Computed values

## wurtzite AlN (P63mc), Au on Al's site, charge 0, spin 1, about C1 symmetry, nucleus: Al with 4 N at 1.87 to 1.90 Å, 3.14 Å from the atom with the most spin
DD-PBE0 on HSE06 geometries results
quadrupole coupling eQVzz/h of ²⁷Al: 3.10 MHz
net spin on the atom (in its Voronoi cell): 0.001 electrons